DFT results

| formula | case | theory | remark | log10 of the uptake rate ratio of Ru(0001) to HfO₂ at 150 °C | log10 of the uptake rate ratio of Ru(0001) to HfO₂ at 250 °C | log10 of the uptake rate ratio of Ru(0001) to HfO₂ at 350 °C |
|---|---|---|---|---|---|---|
| clean Ru(0001) surface versus an a-HfO₂ surface with 6.7 OH groups per nm² | initial uptake of bis(ethylcyclopentadienyl)ruthenium after the inhibitor acetylacetone (enol) (100 Pa; a full layer wherever it stays), precursor pressure of 10 Pa | transition-state theory on optB88-vdW//r²SCAN+rVV10 (no better than guessing on published processes) | r2SCAN+rVV10 missed its lab check on sticking probabilities; first steps on ideal surfaces, not a film's selectivity; one patch of a glass that a learned potential made; this approach missed its lab check on selectivity; uptake on HfO2 is rough; uptake on Ru(0001) is rough | 39.7 | 31.8 | 26.7 |